Compound; Case; Functional; Mo-O distance in the transition state (breaking bond) [Å]; Magnitude of the transition state's imaginary frequency (rigid slab) [cm-1]; Net Bader charge on the adsorbate in the transition state [e]; Zero-point correction to the forward barrier [eV]
MoO₂I₂* → MoOI₂* + O* on Mo(321) precovered with 5.4 Al/nm²; periodic surface cell of 1.11 square nanometres; rev-vdW-DF2; 2.67; 37; -3.39; -0.02